DFT results

r2SCAN run on CuIr in P4/mmm (remark: doubtful: it includes the strain energy of another functional's geometry) finished: energy of mixing from Ir and Cu in the Fm-3m structure = 274.1 meV/atom